According to r2SCAN+rVV10, Rb<sub>2</sub>GeSe<sub>3</sub> (C2/m, No. 12) has a density of 3.95 g/cm³, an energy above competing phases of -26 meV/atom and a cohesive energy of 3.32 eV/atom.

According to Ziman's formula (on r2SCAN's electron-phonon coupling, with PBEsol's spin-orbit correction), W<sub>2</sub>B (ditungsten boride) (I4/m, No. 87) (spin-orbit: if heavy) has a rise of the phonon-limited resistivity with temperature at 300 K in r2SCAN, with any correction for spin-orbit coupling of 0.387 % per K.

At the Boltzmann equation in r2SCAN level, LiSrMgSiN<sub>3</sub> (C2/m, No. 12) shows a share of the lattice thermal conductivity that is tunnelling between modes at 300 K by the Boltzmann equation in r2SCAN of 5.98 %, a ratio of the best direction's lattice thermal conductivity to the worst's at 300 K by the Boltzmann equation in r2SCAN of 1.33, a lattice thermal conductivity in its worst direction at 300 K by the Boltzmann equation in r2SCAN of 6.26 W/(m K), a mean width of the phonons, as a share of their frequency, in r2SCAN at 300 K of 1.6 % and a mean lattice thermal conductivity in r2SCAN at 300 K of 7.2 W/(m K).

According to r²SCAN, a (0001) slab of Li<sub>8</sub>CeO<sub>6</sub> (R-3, No. 148) has an ionization energy of 4.2 eV.

According to r²SCAN, CsBaBi2 (Pmmm) has a density of 6.29 g/cm³, an energy above competing phases of 20 meV/atom, a cohesive energy of 2.61 eV/atom and a states at Fermi level of 0.36 per eV per atom.

According to r2SCAN+rVV10, ordered Mg<sub>0.5</sub>Zn<sub>0.5</sub>Te (I-42d, No. 122) has a net magnetic moment of 0.0 μB/atom.

According to r²SCAN, Sc<sub>2</sub>FeAl<sub>4</sub>Si<sub>2</sub> (I4/mmm, No. 139) has a largest atomic moment of 1.10 μB, a magnetisation of 0.00 T, a size of the spin polarisation at Fermi level of 0.00 % and a lead of parallel spins over the best other order of -57 meV per magnetic atom.

According to r²SCAN, C15 ScIr<sub>2</sub> (Fd-3m, No. 227) has a bulk modulus of 236 GPa.

According to r²SCAN, CaZnOSe (P6<sub>3</sub>mc, No. 186) has a density of 4.45 g/cm³, an energy above competing phases of 27 meV/atom and a cohesive energy of 4.24 eV/atom.

At the r2SCAN+rVV10, for the best-conducting or the mean polarisation level, Au12HgSn6 (R-3) shows an energy of the lowest plasmon for the best-conducting or the mean polarisation of 10.85 eV.

According to PBEsol, CaPb<sub>6</sub>Sn<sub>2</sub> (Immm, No. 71) has a phonon-limited resistivity at 300 K along the best direction of 56.37 μΩ cm, a ratio of the highest to the lowest resistivity by direction of 1.43, a phonon-limited resistivity at 77 K by Ziman's formula of 16.02 μΩ cm, a rise of the phonon-limited resistivity with temperature at 300 K of 0.336 % per K, a Drude lifetime of the electrons at 300 K of 2.7 fs and a plasma energy in PBEsol of 5.26 eV.

According to r²SCAN, ordered Bi<sub>2</sub>Te<sub>2.5</sub>S<sub>0.5</sub> (Cm, No. 8) has an electronic permittivity of 22.05.